Compound & Space group & Theory & Result \\
\hline
CaAs2O6 & No. 162 & r2SCAN+rVV10 & mean atomic volume 11.4 A^3/atom \\
InAgS2 & No. 33 & r2SCAN meta-GGA & r2SCAN-calculated ε_inf 6.46 \\
RhTeI & No. 12 & r2SCAN+rVV10 & crystallographic density D_x 7.02 g/cc; signed distance to the hull of all other phases (positive above) -14 meV/atom; cohesive energy (E_coh) 3.68 eV per atom \\
PtEu2SbCl & No. 160 & r2SCAN meta-GGA & crystallographic density D_x 8.00 g/cc; signed distance to the hull of all other phases (positive above) 81 meV/atom; cohesive energy (E_coh) 4.35 eV per atom; total DOS at the Fermi energy 0.37 per eV per atom \\
Hg3Tl2Ge2Se8 & No. 16 & r2SCAN+rVV10 & modulus of elasticity in shear 14 GPa; tensile modulus 37 GPa \\
Al12CaO19 & No. 194 & HSE06 hybrid DFT & calculated band gap 6.43 eV \\
SnFe2Br8 & No. 12 & r2SCAN+U+rVV10 & maximum local moment m_max 3.84 μ_B; magnetisation μ_0M 0.00 T; energy by which FM order is favored over the best competing order -21 meV per magnetic atom \\
Be2B2O5 & No. 15 & r2SCAN meta-GGA & compression modulus 73 GPa \\